Simulation summary

Task: estimate the r²SCAN+U result for Ba3 Cr2 O9 Zr1 in No. 5.
Answer: Bader volume averaged over Ba sites 20.4 Å^3, Bader volume averaged over Cr sites 7.0 Å^3, Bader volume averaged over Zr sites 9.8 Å^3 and Bader volume averaged over O sites 12.1 Å^3

Q: What does r²SCAN+rVV10 give for C25H30Ag2B2F8N10O2 in P1?
A: The average Bader charge of F is -0.87 e.